H1 I2 Y1 (space group P6_3/mmc, hexagonal) / LDA / m_h* (harmonic average over directions) 1.588 mₑ
Ca2Cu3PdGe2P2 (space group C2), +2.4% biaxial strain in the (001) plane, other dimensions held / BEEF-vdW / density of states N(E) averaged over approximately E_F ± 0.2 eV 0.269 states/eV per atom
Be1 Hg2 S1 Se2 (space group Cmc2_1, orthorhombic) / GGA-PBEsol / density 7.262 g/cc / average nearest-neighbour interatomic distance 2.299 Å / length of lattice vector a 12.14 Å / cell length b 6.963 Å / c lattice constant 6.492 Å / average Be-site bond length (4 nearest neighbors) 2.180 Å
Ni4 Pd3 Pt1 (space group I4/mmm, tetragonal) / PBEsol+DMFT / highest long-lived on-site d-electron moment in the paramagnetic (PM) phase 0.488 μB / largest instantaneous d-electron local moment 1.059 μB / QP mass enhancement 2.143